formula & space group & theory & bulk elastic modulus [GPa] & measured \\
\hline
In4GaSb3As2 & Cm & PET-OMat-S (machine-learned potential) & 42 & - \\
CuAu-ordered AgInSe2 & P-4m2 & MACE-MPA-0 (machine-learned potential) & 41 & AgInSe2 (chalcopyrite, I-42d): bulk modulus = 42 GPa \\